First-principles data

Formula & System & Method & Remark & Result \\
\hline
reaction of SiHBr$_3$ with H$_2$ to form SiH$_2$Br$_2$ and HBr in the gas phase & - & ωB97M-V//ωB97X-D3(BJ) & this method missed its lab check on activation energies & enthalpic barrier at 298 K from infinitely separated reactants along the singlet reaction path 226.8 kJ/mol \\
gas-phase silylation Co(acac)2 + Si2H6 → Co(SiH3)(acac) + SiH3OC(CH3)(CHC(CH3)(O)) & acac: acetylacetonate & PW6B95-D3(BJ)//ωB97X-D3(BJ) & not checked against measurements; the saddle lies below the separated products & enthalpy change from separated reactants to the quartet-path TS at 298 K 105.2 kJ/mol \\
gas-phase silylation reaction Ta((CH$_3$)$_3$CN)(N(CH$_3$)$_2$)3 + SiH$_2$Cl$_2$ → Ta((CH$_3$)$_3$CN)(N(CH$_3$)$_2$)2(SiHCl$_2$) + HN(CH$_3$)$_2$ & - & PW6B95-D3(BJ)//ωB97X-D3(BJ) & not checked against measurements & enthalpic barrier at 298 K from infinitely separated reactants along the singlet reaction path 80.8 kJ/mol \\
gas-phase abstraction reaction of In(CH$_3$)$_3$ with NH$_2$ to give In(CH$_2$)(CH$_3$)$_2$ and NH$_3$ & - & ωB97M-V//ωB97X-D3(BJ) & this method missed its lab check on activation energies & 298 K activation enthalpy for the doublet channel measured from the separated-reactant asymptote 17.6 kJ/mol \\
reaction of Mo(CH$_2$CHCH$_2$)$_4$ with N$_2$H$_4$ to form Mo(CH$_2$CHCH$_2$)$_3$(NH$_2$NH) and CH$_3$CHCH$_2$ in the gas phase & - & PW6B95-D3(BJ)//ωB97X-D3(BJ) & the same calculation in ωB97M-V missed its lab check on activation energies & enthalpic barrier at 298 K from infinitely separated reactants along the singlet reaction path 92.0 kJ/mol \\
protolytic elimination of HF from AlCl₂F + HCl to form AlCl₃ in the gas phase & - & r²SCAN-D4//ωB97X-D3(BJ) & the same calculation in ωB97M-V missed its lab check on activation energies; the saddle lies below the separated products & enthalpic barrier at 298 K from infinitely separated reactants along the singlet reaction path -31.9 kJ/mol \\
bimolecular oxidative-addition reaction between Mo(CH$_2$CHCHCH$_2$)$_2$(g) and CH$_3$CH$_2$I(g) producing Mo(CH$_2$CHCHCH$_2$)$_2$(C$_2$H$_5$)I(g) & - & ωB97M-V//ωB97X-D3(BJ) & this method missed its lab check on activation energies; backside and radical paths weren't searched & enthalpic barrier at 298 K from infinitely separated reactants along the singlet reaction path 5.4 kJ/mol \\
the gas-phase protolysis Cu(P(CH3)3)(acac) + HCl → Cu(P(CH3)3)Cl + Hacac & Hacac: acetylacetone (enol), acac: acetylacetonate & PW6B95-D3(BJ)//ωB97X-D3(BJ) & the same calculation in ωB97M-V missed its lab check on activation energies & enthalpic barrier at 298 K from infinitely separated reactants along the singlet reaction path -35.2 kJ/mol \\
reaction of Al(CH$_3$O)(CH$_3$)$_2$ with CH$_3$OH to form Al(CH$_3$O)$_2$(CH$_3$) and CH$_4$ in the gas phase & - & PW6B95-D3(BJ)//ωB97X-D3(BJ) & the same calculation in ωB97M-V missed its lab check on activation energies & enthalpic barrier at 298 K from infinitely separated reactants along the singlet reaction path -13.4 kJ/mol \\
addition reaction RuOF$_4$ + HF → Ru(OH)F$_5$ in the gas phase & - & r²SCAN-D4//ωB97X-D3(BJ) & not checked against measurements; spin-contaminated & enthalpic barrier at 298 K from infinitely separated reactants along the singlet reaction path 105.2 kJ/mol \\
the gas-phase protolysis Nb((CH3)3CN)(N(CH3)2)3 + (CH3)3CNH2 → Nb((CH3)3CNH)((CH3)3CN)(N(CH3)2)2 + HN(CH3)2 & - & PW6B95-D3(BJ)//ωB97X-D3(BJ) & the same calculation in ωB97M-V missed its lab check on activation energies & enthalpic barrier at 298 K from infinitely separated reactants along the singlet reaction path 16.3 kJ/mol \\
gas-phase formation of SiH$_2$ISiCl$_3$ and HI from SiH$_2$I$_2$ and SiHCl$_3$ by silylation & - & PBE0-D3(BJ)//ωB97X-D3(BJ) & not checked against measurements & enthalpic barrier at 298 K from infinitely separated reactants along the singlet reaction path 203.6 kJ/mol \\
reaction of SiH$_3$N(CH$_3$)$_2$ with CH$_3$SH to form SiH$_3$SCH$_3$ and HN(CH$_3$)$_2$ in the gas phase & - & r²SCAN-D4//ωB97X-D3(BJ) & the same calculation in ωB97M-V missed its lab check on activation energies; part of the path wasn't followed, so the barrier may be higher & enthalpic barrier at 298 K from infinitely separated reactants along the singlet reaction path 48.3 kJ/mol \\
the gas-phase oxidative addition TaHCp2 + H2O → TaH2Cp2(OH) & - & ωB97M-V//ωB97X-D3(BJ) & this method missed its lab check on activation energies; strong spin-orbit coupling is left out & enthalpic barrier at 298 K from infinitely separated reactants along the singlet reaction path 12.9 kJ/mol \\
the gas-phase protolysis Ti(CH3)2Cp2 + CH3OH → Ti(CH3O)(CH3)2Cp + CpH & - & r²SCAN-D4//ωB97X-D3(BJ) & the same calculation in ωB97M-V missed its lab check on activation energies; part of the path wasn't followed, so the barrier may be higher & enthalpic barrier at 298 K from infinitely separated reactants along the singlet reaction path 57.7 kJ/mol \\
the gas-phase abstraction SiH2I2 + Br → SiHI2 + HBr & - & ωB97M-V//ωB97X-D3(BJ) & this method missed its lab check on activation energies; the saddle lies below the separated products & 298 K activation enthalpy for the doublet channel measured from the separated-reactant asymptote -0.4 kJ/mol \\